Simulation summary

| formula | case | functional | remark | infrared intensity (per cell, field normal to the surface) [km/mol] |
|---|---|---|---|---|
| SiO2(101) (α-cristobalite, 4.9 single silanols/nm²) | band of the O-H stretch of OH bonded to Si (one mode per cell) at the reacting site before the step Mg-O-H* + HfCl4 → Mg-O-HfCl3* + HCl (earlier: MgCp2 binds at O-H and loses Cp as CpH, then H2O replaces the grafted group's Cp with OH, releasing CpH), 1.6 nm² cell | r²SCAN+rVV10 | not checked against measurements; other bonds also changed, which the equation doesn't show | 4.6 |